crystal & case & functional & remark & result \\
\hline
model SiOCH: methylated a-SiO$_2$, 2.8 Si-CH$_3$ nm⁻², 1.4 OH nm⁻² & inhibitor layer of (dimethylamino)dimethyl(3,3,3-trifluoropropyl)silane (bound by SiMe2(C2H4CF3)(NMe2) + H* → SiC5H10F3* + C2H7N), 1.45 nm² cell & HSE06-D3(BJ)//r2SCAN+rVV10 & r2SCAN+rVV10 missed its lab check on layers' densities and losses; another form might fill its gaps; one patch of a glass that a learned potential made; the slab may have a lower form & saturation coverage (until sites run out or further molecules gain over 0.5 eV less than the first) 0.7 molecules per nm² \\
bare copper(110) & inhibitor layer of aniline (bound by aniline → C6H6N* + ½ H2), 1.08 nm² cell & rev-vdW-DF2//r2SCAN+rVV10 & r2SCAN+rVV10 missed its lab check on layers' densities and losses & saturation coverage (until sites run out or further molecules gain over 0.9 eV less than the first) 3.7 molecules per nm² \\
bare molybdenum(110) & inhibitor layer of 1,3-dimethylimidazol-2-ylidene (bound by IMe → C5H7N2* + ½ H2), 1.54 nm² cell & RPBE//r2SCAN+rVV10 & r2SCAN+rVV10 missed its lab check on layers' densities and losses & saturation coverage (until sites run out or further molecules gain over 2.0 eV less than the first) 2.6 molecules per nm² \\
bare TiN(100) & inhibitor layer of butyl(dimethylamino)dimethylsilane (bound by SiMe2(nBu)(NMe2) → SiC8H20N* + ½ H2), 1.78 nm² cell & optB88-vdW//r2SCAN+rVV10 & r2SCAN+rVV10 missed its lab check on layers' densities and losses; this layer may not form & saturation coverage (until sites run out or further molecules gain over 0.5 eV less than the first) 2.2 molecules per nm² \\
bare Ru(0001) & inhibitor layer of methoxytrimethylsilane (bound by SiMe3(OMe) → SiC4H11O* + ½ H2), 1.57 nm² cell & RPBE//r2SCAN+rVV10 & r2SCAN+rVV10 missed its lab check on layers' densities and losses; a molecule has in effect broken & saturation coverage (until sites run out or further molecules gain over 0.9 eV less than the first) 1.9 molecules per nm² \\